{"compound": "PdTeI2", "system": "S substituting for I (SI) (2-fold site) in a sheet, 12.5% S", "method": "rSCAN", "calculated widest gap near the Fermi level [eV]": 0.429, "calculated gap between filled and empty levels [eV]": 0.000}
{"compound": "Rh5Cr", "space_group": "Cmmm, no. 65", "method": "SevenNet-l3i5 (machine-learned potential)", "bulk modulus [GPa]": 260}
{"compound": "TiRh6Al5", "space_group": "Cmmm", "system": "neutral Al vacancy (site 1 of 3), 36-atom cell, from the pure elements", "method": "DFT (r2SCAN)", "defect formation energy [eV]": 2.08}
{"compound": "OsKOBr4", "system": "Na substituting for K (NaK) in a sheet, 1 in 4", "method": "hybrid DFT (HSE06)", "remark": "doubtful: the cells may be in different spin or electronic states, so their differences needn't come from the stated change", "net spin moment of the cell [μB]": 0.008}